Simulation summary

compound, symmetry, theory, high-frequency dielectric constant
tetragonal NaInCl2, "P4/mmm, #123", r2SCAN meta-GGA, 4.53